ωB97M-V//ωB97X-D3(BJ) gives the gas-phase dissociation MgCl(NHtBu)⁻ → MgCl⁻ + NHtBu (remark: not checked against measurements) a fragmentation energy at 0 K of 2.26 eV.
ωB97M-V//ωB97X-D3(BJ) gives the gas-phase dissociation MoO2Cl(OtBu)⁻ → MoO2Cl + OtBu⁻ (remark: not checked against measurements) a fragmentation energy at 0 K of 4.51 eV.
ωB97M-V//ωB97X-D3(BJ) gives the gas-phase dissociation Zn(NHtBu)2⁻ → Zn(NHtBu)⁻ + NHtBu (remark: not checked against measurements; the ion is at best metastable) a fragmentation energy at 0 K of 1.95 eV.
ωB97M-V//ωB97X-D3(BJ) predicts that the gas-phase reaction GaCl(AsH3)⁻ → Ga(AsH3) + Cl⁻ (remark: not checked against measurements) has a fragmentation energy at 0 K of 1.40 eV.
ωB97M-V//ωB97X-D3(BJ) gives the gas-phase dissociation ScCp3⁺ → ScCp2⁺ + Cp (remark: not checked against measurements) a fragmentation energy at 0 K of 1.37 eV.
ωB97M-V//ωB97X-D3(BJ) gives the gas-phase dissociation iPrOH⁺ → CH3CHOH⁺ + CH3 (parent molecule: isopropanol) (remark: not checked against measurements) a fragmentation energy at 0 K of 0.44 eV.
ωB97M-V//ωB97X-D3(BJ) predicts that the gas-phase fragmentation of AsHCl2⁺ to Cl⁺ and neutral AsHCl (remark: not checked against measurements) has a fragmentation energy at 0 K of 6.12 eV.
ωB97M-V//ωB97X-D3(BJ) gives the gas-phase dissociation HfF2(OH)⁻ → HfF2 + OH⁻ (remark: not checked against measurements; the spin-orbit correction may lower a closed shell slightly too much) a fragmentation energy at 0 K of 4.67 eV.